DFT results

Calculations on cubic magnesium stannide (pressure: 3 GPa) with SCAN (remark: doubtful: the gap is so narrow that the bands may be crossed or inverted) yield a calculated lowest direct bandgap of 2.044 eV. Experimentally, Mg2Sn (Fm-3m) at ambient pressure has a smallest direct gap of 1.2 eV. Calculations on tetragonal BaO6PbZr2 (space group P4/mmm) with PBE+U yield a calculated lowest direct bandgap of 3.492 eV. With PBE, we obtain for Ba3CdSn4O12 (space group Pmm2) a calculated lowest direct bandgap of 1.213 eV. With HSE06@PBE, we obtain for trigonal Mg5O6Zn (space group P31m) (pressure: 15 GPa) a calculated lowest direct bandgap of 5.207 eV.